First-principles data

According to PET-OMat-S (machine-learned potential), tetragonal CdBeTiPb2 in P4/nmm, #129 (remark: without LO-TO splitting) has a top optical phonon of 439 cm-1.